Simulation summary

| Crystal | Space group | System | Method | Remark | Result |
|---|---|---|---|---|---|
| a-SiO2 with an OH site density of 4.1 sites/nm² | - | reaction O-H* + Hf(MeCp)2Me2 → O-Hf(MeCp)2Me* + CH4 (Hf(MeCp)2Me2 = dimethylbis(methylcyclopentadienyl)hafnium) at a full inhibitor layer of acetic acid (bound by AcOH + OH* → C2H3O2* + H2O; 3.4 per nm²), less one molecule per cell,, in-plane cell area 1.45 nm², pressure of the gas 10 Pa | transition-state theory on r²SCAN+rVV10 | not checked against measurements; an unconfirmed saddle; one patch of a glass that a learned potential made; the slab has a lower form; with estimated vibrations | Arrhenius activation energy of the reaction from the adsorbed state (250 °C) 0.65 eV; log10 of the prefactor of the reaction from the adsorbed state in s⁻¹ (250 °C) 11.2; log10 of the rate constant of the reaction from the adsorbed state in s⁻¹ (250 °C) 5.0; log10 of the reverse rate constant in s⁻¹ (250 °C) -11.8; log10 of the reaction probability per collision (250 °C) -6.8 |
| Cl atom elimination from ZnCl(NiPr2) upon gas-phase electron capture to leave the Zn(NiPr2)⁻ anion | - | - | B2GP-PLYP-D3(BJ)//ωB97X-D3(BJ) | not checked against measurements | thermochemical threshold energy at 0 K 3.38 eV |
| InGaZnO4 | P2/m | Ag on Ga's site, with its cations ordered, net spin 1 μB at charge +1 and 0 μB at charge 0 | HSE | - | transition level above valence band (+1/0) 0.29 eV; transition level below conduction band (+1/0) 2.73 eV |
| adsorbate-free W (110) facet | - | Si atom (bonded to H and 3 Cl) of intact adsorbed SiHCl3, adsorbate coverage of 0.88 per nm² | PBEsol ΔSCF on r²SCAN+rVV10 geometries | not checked against measurements; at best metastable, as a reacted form is lower | core-level Si 2p3/2 binding-energy shift (relative to Si bonded to H and 3 Cl in gaseous SiHCl3, after adding the adsorbate-free surface's work function) -1.70 eV |
| a shorted capacitor of polar (Pca21) Hf0.5Zr0.5O2 (001) between Ti-ended TiN(111) electrodes | - | 8 cation planes thick, ordered alloy, rock-salt TiN strained to fit the film, abrupt single-domain model, polarization counted from cubic fluorite, with 1/2 N added for each outermost cation at its top interface, at the bottom electrode | LDA on r²SCAN+rVV10 geometries | the same calculation in r2SCAN+rVV10 missed its lab check; a band edge is near the Fermi level in r2SCAN+rVV10, so carriers may spill into the film; includes any change in the interface's bonding | change in the electron barrier on polarization switching (pointing away from the electrode minus toward it) 0.27 eV |
| the aqueous cleavage of the Si-Si bond of SiH2(OH)-Si(SiH3)3 (a cluster model of silicon) by water | - | 3 further explicit waters, in pure water, direct path with no adduct | ωB97M-V/C-PCM//B3LYP-D4 | this method missed its lab check | Gibbs energy barrier at 25 °C (largest rise from the reactants or any minimum reached first) 84.9 kJ/mol; log10 of the Eyring rate per bond in s⁻¹ (25 °C, in pure water) -2.1 |
| c-silicon | - | Cl–S defect pair (Cl_i–S_Si), total magnetic moment 0 μB for q = +1 and 1 μB for q = 0 | DD-r²SCAN | it has rearranged away from the named sites; one vibration describes it poorly; other motions may carry the capture; from an extrapolated curve; such barriers missed their lab check, and real ones can be far lower | Marcus capture barrier (hole capture at charge 0) 0.19 eV |
| elementary step cyclo[CH(O)CH2CHCHCHCH]* → cyclo[CCH2CH(O)CHCHCH]* + H* on the Mo(110) surface | - | - | r²SCAN+rVV10//rev-vdW-DF2 | not checked against measurements | reaction energy (each species adsorbed separately) -0.43 eV |
| TaC | Fm-3m | Au migration by the vacancy mechanism, on C's site, paired with a vacancy of C | optB86b-vdW on r²SCAN geometries | the same calculation in r2SCAN missed its lab check | activation energy of diffusion at a fixed vacancy concentration 3.39 eV |
| dissociation of Ta(HN(CH3)2)(NH2)* into Ta(NH2)* and HN(CH3)2* on N-terminated ε-TaN(10-11) | - | - | harmonic transition-state theory on rev-vdW-DF2 | this method missed its lab check on barriers; the barrier may be too low, as DFT didn't follow the whole path | log10 of the forward rate constant in s⁻¹ (200 °C) 1.5; log10 of the forward rate constant in s⁻¹ (300 °C) 3.4; log10 of the forward rate constant in s⁻¹ (400 °C) 4.8; log10 of the backward rate constant in s⁻¹ (300 °C, per site at unit coverages) 1.9 |
| amorphous SiBCN with 8% H (modelled as Si28B24N54C8H10) | - | reaction B-N + HF → B-F + H-N of one molecule with one B-N bond, at one 1.44 Å bond picked for a low transition state, with the attacked B bonded to 3 N, and the leaving N to 1 H, 1 B and 1 Si at angles of 116° and 118° to the bond, in the product | r²SCAN+rVV10 | the glass is a bond-switching model; the attacked bond doesn't fully break | distance from the attacked B to the leaving N 1.63 Å; distance from the attacked B to the molecule's F 1.43 Å; distance from the molecule's F to the transferred H 2.21 Å; distance from the leaving N to the transferred H 1.04 Å |
| gaseous Ru(OSiH2OSiH2OSiH2OSiH2CH2CH3)Cp(CO)2 | - | - | ωB97X-D3(BJ) | - | dipole moment 6.74 D |
| α-germanium | - | N at a substitutional site (N_Ge), total spin moment of 1 μB in the 0 charge state and 0 μB in the -1 charge state, with a metastable structure in the 0 charge state | HISS | this method missed its lab check | transition level above valence band (0/-1) 0.57 eV; transition level below conduction band (0/-1) 0.49 eV |
| a-InGaO (In:Ga = 1:1) | - | O atom (of a hydroxyl; neighbours Ga at 1.96 Å (which has 5 O), In at 2.09 Å (6 O); H at 1.008 Å; 1.01 Å from the defect) at interstitial H (charge +1; as a hydroxyl; nearest metals Ga at 2.5 Å, Ga at 2.7 Å, In at 2.7 Å, In at 2.7 Å and Ga at 2.8 Å) | r²SCAN with half a core hole | such values missed their lab check; a learned potential made the glass | shift of the onset of the O K-edge absorption (relative to the same atom without the defect) 1.96 eV; shift of the centroid of the O K-edge absorption (relative to the same atom without the defect) 1.90 eV |
| AlMe2Cl adsorbed on GaN(0001), with three F for every four top Ga atoms | - | 0.95 intact molecules per nm² | r²SCAN+rVV10 | the slab has an unscreened polarization field; at best metastable, as a reacted form is lower in r2SCAN+rVV10; a bond of the surface opens | net Bader charge on the adsorbate 0.58 e; vacuum level shift on adsorption -0.53 eV |
| Au | Fm-3m | free-standing 0.56 nm diameter [111] nanowire, 10 atoms per repeat | RPBE on rescaled r²SCAN geometries | partly reconstructed from the ideal cut | density of states at the Fermi level 0.275 states/(eV atom) |
| gaseous Ru(Me-amd)2(CO)2 | - | name: dicarbonylbis(N,N'-dimethylacetamidinato)ruthenium | ωB97X-D3(BJ) | - | zero-point energy 7.682 eV |
| CH3CH(CH3)NCHCNCH(CH3)CH3(a) → CH3CH(CH3)NCHCNC(CH3)CH3(a) + H(a) on the Si-terminated (111) face of NiSi2 | - | - | RPBE//rev-vdW-DF2 | not checked against measurements | reaction energy (each species adsorbed separately) 0.43 eV |
| Al2O3 (amorphous, 7.2 surface F per nm²) | - | surface F atom (bonded to 2 Al; 0.2 Å above the adsorbate-free surface's top heavy atom) beside reacted BCl3 (split into BCl2 (on O) and Cl (on Al)), adsorbate coverage of 0.90 per nm² | PBEsol ΔSCF on r²SCAN+rVV10 geometries | its lab check passed, but had no case like this; one small patch, and a learned potential made the glass; the surface is metastable, as it has a lower form; other products may be lower | core-level F 1s binding energy (from the vacuum level of the adsorbate-free surface, calibrated to one measured line) 692.94 eV |
| polar orthorhombic (Pca21) ZrO2 with La on 3.12% of the cation sites and Ta on 3.12% of the cation sites | - | stress-free, one quasi-random Zr30LaTaO64 cell, uniform polarization reversal with the polar and spacer layers swapping roles | GGA-PBEsol | not checked against measurements; the saddle didn't fully converge; the band's highest image may be no saddle; another path to the same state is lower | switching barrier 94.5 meV per formula unit |
| the second transition state in the aqueous cleavage of the Si-N bond of Si(NH2)3-N(CH3)2 (a cluster model of SiCN) by HF | - | 3 further explicit waters, etchant at 1 mol/L, associative path; at this point: Si-N breaks | B3LYP-D4/C-PCM | - | Si-N distance (bond to the leaving group) 3.378 Å; magnitude of the imaginary frequency 64 cm-1 |
| elementary step Si3H8* → SiH3SiHSiH3* + H* on the Ru/Si-terminated (110) surface of RuSi in the CsCl structure type | - | - | harmonic transition-state theory on RPBE//rev-vdW-DF2 | an adsorbate has partly split; the surface itself rearranges; it probably has a faster way to split | log10 of the forward rate constant in s⁻¹ (200 °C) 5.1; log10 of the forward rate constant in s⁻¹ (300 °C) 6.4; log10 of the forward rate constant in s⁻¹ (400 °C) 7.3 |
| gaseous ZrMeF⁻ | - | anion of: fluoro(methyl)zirconium | ωB97M-V//ωB97X-D3(BJ) | - | ground-state spin multiplicity 2 |
| O interstitial in an amorphous In-Zn mixed oxide (In:Zn = 1:2 by moles of metal) | - | O_a–O_b peroxo species when q = 0, r(O_a–In) = 2.23, 2.32 Å, r(O_b–In) = 2.19, 2.29, 2.41 Å | HSE | a learned potential made the glass; not checked against measurements, and a related check on crystals missed; a single hole may be bound too weakly; one site in one model | effective correlation energy U -0.75 eV |
| the aqueous cleavage of the Si-N bond of Si(NHSiH3)(OSiH3)(OH)-NHSiH3 (a cluster model of silicon oxynitride) by F⁻ | - | 3 further explicit waters, etchant at 1 mol/L, associative path | ωB97M-V/C-PCM//B3LYP-D4 | this method missed its lab check | Gibbs energy of the product complex relative to the separated reactants (25 °C) -4.7 kJ/mol |
| the gas-phase ion-pair formation e⁻ + WOCl4(NCMe) → WOCl3(NCMe)⁺ + Cl⁻ + e⁻ | - | NCMe: acetonitrile | ωB97M-V//ωB97X-D3(BJ) | not checked against measurements | thermochemical threshold energy at 0 K 6.45 eV |
| fluorinated monoclinic ZrO2(-111), with 18.0 F per nm² | - | surface O atom (bonded to 3 Zr; 1.9 Å below the surface's top heavy atom; one of 3 alike) | PBEsol ΔSCF on r²SCAN+rVV10 geometries | its lab check passed, but had no case like this; the surface is metastable, as it has a lower form | core-level O 1s binding energy (from the vacuum level, calibrated to one measured line) 538.03 eV; core-level O 1s binding-energy shift (relative to the substrate's own line) 0.51 eV |
| H/Si(001)-(2×1) with one subsurface P atom under the active site | - | reaction Ge2H6(g) + H* → GeH3* + GeH4(g) (exchange with a surface group; the two bonds swap partners) at a surface Si atom, in-plane supercell area 2.36 nm² | r²SCAN+rVV10 | its electronic state is in doubt | Ge-Si distance at the transition state (a bond that the reaction forms) 3.78 Å; Ge-H distance at the transition state (a bond that the reaction forms) 1.67 Å; Ge-Ge distance at the transition state (a bond that the reaction breaks) 2.81 Å; Si-H distance at the transition state (a bond that the reaction breaks) 2.08 Å; lower bound on the transition state's imaginary frequency 326 cm-1 |
| H-covered Si(001)-2×1 | - | reaction SiCl2(g) + H* → SiHCl2* (insertion in a surface bond) at a surface Ge atom next to Ge, 2.36 nm² cell | transition-state theory on rev-vdW-DF2//r²SCAN+rVV10 | not checked against measurements | log10 of the rate constant of crossing the barrier in s⁻¹ (from the adsorbed state, 800 °C) 9.8; log10 of the rate constant of crossing the barrier in s⁻¹ (from the adsorbed state, 1000 °C) 10.3 |
| gaseous Si(SiH3)2 | - | name: bis(silyl)silicon | ωB97M-V//ωB97X-D3(BJ) | - | change in the cation's energy on relaxing from the neutral's geometry -0.73 eV; change in the anion's energy on relaxing from the neutral's geometry -0.25 eV |
| the gas-phase dissociation TaCl5(thf)⁻ → TaCl4(thf) + Cl⁻ | - | thf: tetrahydrofuran | ωB97M-V//ωB97X-D3(BJ) | not checked against measurements | dissociation energy at 0 K 2.36 eV |
| beta-Ga2O3 | C2/m | Li on Ga's site, on the Ga site with 4 O neighbours at a mean 1.84 Å, net spin 3 μB at charge +1 and 2 μB at charge 0, in a metastable form at charge 0 | DD-r²SCAN | the spin is unsure; such values missed their lab check | vertical emission energy if radiative (electron capture at charge +1) 2.29 eV; vertical photoionization energy (electron release from charge 0) 4.97 eV |